First-principles data

rev-vdW-DF2 run on reaction Cu(hfac)(vtms)(g) + [AlCl3]2(g) + 2 H2(g) → CuAl(s) + Al(hfac)Cl2(g) + vtms(g) + 4 HCl(g), hfac: hexafluoroacetylacetonate, vtms: vinyltrimethylsilane, SiC5H12 (remark: this method missed its lab check, putting depositions too far uphill) finished: reaction energy (electronic) = 2.84 eV, reaction free energy at 200 °C with each gas at 1 bar = 1.29 eV, reaction free energy at 300 °C with each gas at 1 bar = 0.98 eV, reaction free energy at 400 °C with each gas at 1 bar = 0.67 eV
rev-vdW-DF2 run on reaction 3 Zr(CH3)2Cp2(g) + 2 SiCl4(g) → ZrSi2(s) + 2 ZrCl4(g) + 6 C2H4(g) + 12 C2H2(g) (remark: this method missed its lab check, putting depositions too far uphill) finished: reaction energy (electronic) = 28.37 eV, reaction free energy at 200 °C with each gas at 1 bar = 15.22 eV, reaction free energy at 300 °C with each gas at 1 bar = 12.73 eV, reaction free energy at 400 °C with each gas at 1 bar = 10.25 eV
rev-vdW-DF2 run on reaction 19 HfSi(s) + HfCp2Cl2(g) → 19/2 HfSi2(s) + 10 HfC(s) + 1/2 HfCl4(g) + 5 H2(g) (remark: this method missed its lab check, putting depositions too far uphill) finished: reaction energy (electronic) = -5.40 eV, reaction free energy at 200 °C with each gas at 1 bar = -9.36 eV, reaction free energy at 300 °C with each gas at 1 bar = -9.87 eV, reaction free energy at 400 °C with each gas at 1 bar = -10.42 eV
optB88-vdW//rev-vdW-DF2 run on reaction Co(tmeda)Cl2(g) + 1/2 (CH3)3CNH2(g) → Co(s) + 5/6 tmeda(g) + 1/2 CH3C(CH2)NH2(g) + 7/12 C2H4(g) + 1/3 HCN(g) + 2 HCl(g), tmeda: tetramethylethylenediamine (remark: this method missed its lab check, putting depositions too far uphill) finished: reaction energy (electronic) = 2.63 eV, reaction free energy at 200 °C with each gas at 1 bar = 0.30 eV, reaction free energy at 300 °C with each gas at 1 bar = -0.10 eV, reaction free energy at 400 °C with each gas at 1 bar = -0.51 eV
optB88-vdW//rev-vdW-DF2 run on the reaction 7/2 [Al(N(CH3)2)3]2(g) + [NiCl2]2(g) → Ni2Al3(s) + 4 Al(N(CH3)2)2Cl(g) + 13 CH3NCH2(g) + 13/2 H2(g) (remark: this method missed its lab check, putting depositions too far uphill) finished: reaction energy (electronic) = 17.08 eV, reaction free energy at 200 °C with each gas at 1 bar = 0.22 eV, reaction free energy at 300 °C with each gas at 1 bar = -2.77 eV, reaction free energy at 400 °C with each gas at 1 bar = -5.76 eV
optB88-vdW//rev-vdW-DF2 run on reaction Ti(CH3)Cl3(g) + 2/3 Si3H8(g) → TiSi2(s) + 2/3 H2(g) + CH4(g) + 3 HCl(g) (remark: this method missed its lab check, putting depositions too far uphill) finished: reaction energy (electronic) = 1.35 eV, reaction free energy at 200 °C with each gas at 1 bar = -0.06 eV, reaction free energy at 300 °C with each gas at 1 bar = -0.35 eV, reaction free energy at 400 °C with each gas at 1 bar = -0.64 eV
rev-vdW-DF2 run on reaction Ru(acac)3(g) + 2 AlH(CH3)2(g) → RuAl(s) + AlH2(acac)(g) + 2 CHCCCH(g) + 4 CO(g) + 7 H2(g) + 2 CH4(g), acac: acetylacetonate (remark: this method missed its lab check, putting depositions too far uphill) finished: reaction energy (electronic) = 11.04 eV, reaction free energy at 200 °C with each gas at 1 bar = 0.86 eV, reaction free energy at 300 °C with each gas at 1 bar = -0.88 eV, reaction free energy at 400 °C with each gas at 1 bar = -2.63 eV
RPBE//rev-vdW-DF2 run on W(C6H6)2(g) + 18 CH3CH(CH3)OH(g) → W(s) + 18 CH3C(CH3)O(g) + 12 CH4(g) (remark: this method missed its lab check, putting depositions too far uphill) finished: reaction energy (electronic) = -6.27 eV, reaction free energy at 200 °C with each gas at 1 bar = -17.26 eV, reaction free energy at 300 °C with each gas at 1 bar = -19.21 eV, reaction free energy at 400 °C with each gas at 1 bar = -21.14 eV
RPBE//rev-vdW-DF2 run on overall reaction Ti(C6H6)2(g) + SiCl4(g) + 2H2(g) = TiSi(s) + 2C6H6(g) + 4HCl(g) (remark: this method missed its lab check, putting depositions too far uphill) finished: reaction energy (electronic) = 0.81 eV, reaction free energy at 200 °C with each gas at 1 bar = -0.60 eV, reaction free energy at 300 °C with each gas at 1 bar = -0.90 eV, reaction free energy at 400 °C with each gas at 1 bar = -1.19 eV
optB88-vdW//rev-vdW-DF2 run on 5 Ti(CH3CH(CH3)O)4(g) + 3 Si2H6(g) → Ti5Si3(s) + 20 CH3C(CH3)O(g) + 13 H2(g) + 3 SiH4(g) (remark: this method missed its lab check, putting depositions too far uphill) finished: reaction energy (electronic) = 30.55 eV, reaction free energy at 200 °C with each gas at 1 bar = 6.84 eV, reaction free energy at 300 °C with each gas at 1 bar = 2.66 eV, reaction free energy at 400 °C with each gas at 1 bar = -1.51 eV
RPBE//rev-vdW-DF2 run on reaction Cu(hfac)(vtms)(g) + 4 O2(g) + 5/3 NH3(g) → Cu(s) + vtms(g) + 5 CO2(g) + 5/6 N2(g) + 6 HF(g), hfac: hexafluoroacetylacetonate, vtms: vinyltrimethylsilane, SiC5H12 (remark: this method missed its lab check, putting depositions too far uphill) finished: reaction energy (electronic) = -18.89 eV, reaction free energy at 200 °C with each gas at 1 bar = -23.42 eV, reaction free energy at 300 °C with each gas at 1 bar = -24.30 eV, reaction free energy at 400 °C with each gas at 1 bar = -25.20 eV
RPBE//rev-vdW-DF2 run on the reaction Ir(acac)3(g) + 3/4 CH3OH(g) → Ir(s) + 3 Hacac(g) + 3/4 CO(g), Hacac: acetylacetone (enol), acac: acetylacetonate (remark: this method missed its lab check, putting depositions too far uphill) finished: reaction energy (electronic) = -0.80 eV, reaction free energy at 200 °C with each gas at 1 bar = -2.77 eV, reaction free energy at 300 °C with each gas at 1 bar = -3.13 eV, reaction free energy at 400 °C with each gas at 1 bar = -3.49 eV
RPBE//rev-vdW-DF2 run on reaction MoCp2Cl2(g) + 2 CH3CH(CH3)OH(g) → Mo(s) + 2 CpH(g) + 2 CH3C(CH3)O(g) + 2 HCl(g) (remark: this method missed its lab check, putting depositions too far uphill) finished: reaction energy (electronic) = 1.62 eV, reaction free energy at 200 °C with each gas at 1 bar = -1.24 eV, reaction free energy at 300 °C with each gas at 1 bar = -1.75 eV, reaction free energy at 400 °C with each gas at 1 bar = -2.25 eV
optB88-vdW//rev-vdW-DF2 run on reaction NiCp(NO)(g) + 4 N2O(g) → Ni(s) + 5 CO(g) + 5/2 H2(g) + 9/2 N2(g) (remark: this method missed its lab check, putting depositions too far uphill) finished: reaction energy (electronic) = -6.18 eV, reaction free energy at 200 °C with each gas at 1 bar = -12.10 eV, reaction free energy at 300 °C with each gas at 1 bar = -13.14 eV, reaction free energy at 400 °C with each gas at 1 bar = -14.19 eV
optB88-vdW//rev-vdW-DF2 run on reaction Ru(EtCp)(dmpd)(g) + 13/3 HCHO(g) → Ru(s) + 7 C2H2(g) + 13/3 CO(g) + 22/3 H2(g), dmpd: 2,4-dimethylpentadienyl (remark: this method missed its lab check, putting depositions too far uphill) finished: reaction energy (electronic) = 18.52 eV, reaction free energy at 200 °C with each gas at 1 bar = 7.20 eV, reaction free energy at 300 °C with each gas at 1 bar = 5.26 eV, reaction free energy at 400 °C with each gas at 1 bar = 3.29 eV
rev-vdW-DF2 run on reaction Rh(EtCp)(chd)(g) + 7/2 N2H4(g) → Rh(s) + C6H6(g) + 7 HCN(g) + 9 H2(g), chd: 1,3-cyclohexadiene (remark: this method missed its lab check, putting depositions too far uphill) finished: reaction energy (electronic) = 8.49 eV, reaction free energy at 200 °C with each gas at 1 bar = -2.33 eV, reaction free energy at 300 °C with each gas at 1 bar = -4.07 eV, reaction free energy at 400 °C with each gas at 1 bar = -5.84 eV
r2SCAN+rVV10//rev-vdW-DF2 run on reaction Mo(CO)6(g) + N2H4(g) → MoN(s) + 6 CO(g) + 1/2 H2(g) + NH3(g) (remark: this method missed its lab check, putting depositions too far uphill) finished: reaction energy (electronic) = 3.03 eV, reaction free energy at 200 °C with each gas at 1 bar = -1.11 eV, reaction free energy at 300 °C with each gas at 1 bar = -1.87 eV, reaction free energy at 400 °C with each gas at 1 bar = -2.62 eV
r2SCAN+rVV10//rev-vdW-DF2 run on reaction Ni(EtCp)2(g) + 1/2 [Al(N(CH3)2)3]2(g) → NiAl(s) + 2 cyclo[C(CHCH3)CHCHCHCH](g) + 3/2 HN(CH3)2(g) + 3/2 CH3NCH2(g) + H2(g) (remark: this method missed its lab check, putting depositions too far uphill) finished: reaction energy (electronic) = 4.47 eV, reaction free energy at 200 °C with each gas at 1 bar = 0.55 eV, reaction free energy at 300 °C with each gas at 1 bar = -0.16 eV, reaction free energy at 400 °C with each gas at 1 bar = -0.88 eV
rev-vdW-DF2 run on the reaction ScCp2Cl(g) + 8/3 SiH3Cl(g) → ScSi(s) + 1/6 SiCl4(g) + 2 CpH(g) + 3/2 SiCl2(g) + 3 H2(g) (remark: this method missed its lab check, putting depositions too far uphill) finished: reaction energy (electronic) = 3.60 eV, reaction free energy at 200 °C with each gas at 1 bar = 1.67 eV, reaction free energy at 300 °C with each gas at 1 bar = 1.29 eV, reaction free energy at 400 °C with each gas at 1 bar = 0.91 eV
r2SCAN+rVV10//rev-vdW-DF2 run on reaction Pt(CH3)2(cod)(g) + CH3CH2OH(g) → Pt(s) + cod(g) + CH3CHO(g) + 2 CH4(g), cod: 1,5-cyclooctadiene (remark: this method missed its lab check, putting depositions too far uphill) finished: reaction energy (electronic) = -0.80 eV, reaction free energy at 200 °C with each gas at 1 bar = -2.37 eV, reaction free energy at 300 °C with each gas at 1 bar = -2.67 eV, reaction free energy at 400 °C with each gas at 1 bar = -2.96 eV
rev-vdW-DF2 run on reaction MoF5(g) + 17/8 Si2H6(g) → MoSi2(s) + 1/4 SiF4(g) + 2 SiF2(g) + 51/8 H2(g) (remark: this method missed its lab check, putting depositions too far uphill) finished: reaction energy (electronic) = -4.90 eV, reaction free energy at 200 °C with each gas at 1 bar = -7.97 eV, reaction free energy at 300 °C with each gas at 1 bar = -8.54 eV, reaction free energy at 400 °C with each gas at 1 bar = -9.12 eV
r2SCAN+rVV10//rev-vdW-DF2 run on the reaction Co(iPr-dad)2(g) + 2 SiH4(g) → CoSi2(s) + 6 C2H4(g) + 4 HCN(g) + 6 H2(g), iPr-dad: 1,4-diisopropyl-1,4-diazabutadiene (remark: this method missed its lab check, putting depositions too far uphill) finished: reaction energy (electronic) = 10.56 eV, reaction free energy at 200 °C with each gas at 1 bar = -0.06 eV, reaction free energy at 300 °C with each gas at 1 bar = -1.98 eV, reaction free energy at 400 °C with each gas at 1 bar = -3.91 eV
rev-vdW-DF2 run on reaction 3 Ni(iPr-amd)2(g) + AlCl3(g) + 3/2 H2(g) → Ni3Al(s) + 3 HiPr-amd(g) + 3 CH3CHCH2(g) + 3 CH3CCH(g) + 3 CH3CN(g) + 3 HCl(g) + 3 NH3(g), HiPr-amd: N,N'-diisopropylacetamidine, iPr-amd: N,N'-diisopropylacetamidinate (remark: this method missed its lab check, putting depositions too far uphill) finished: reaction energy (electronic) = 9.57 eV, reaction free energy at 200 °C with each gas at 1 bar = -1.87 eV, reaction free energy at 300 °C with each gas at 1 bar = -4.05 eV, reaction free energy at 400 °C with each gas at 1 bar = -6.20 eV
RPBE//rev-vdW-DF2 run on reaction Zr(CH3O)(MeCp)2(CH3)(g) + 2 [Al(N(CH3)2)3]2(g) → ZrAl3(s) + Al(MeCp)(g) + 7/6 cyclo[C(CH2)CHCHCHCH](g) + 12 CH3NCH2(g) + CO(g) + 9 H2(g) (remark: this method missed its lab check, putting depositions too far uphill) finished: reaction energy (electronic) = 20.70 eV, reaction free energy at 200 °C with each gas at 1 bar = 2.32 eV, reaction free energy at 300 °C with each gas at 1 bar = -0.88 eV, reaction free energy at 400 °C with each gas at 1 bar = -4.08 eV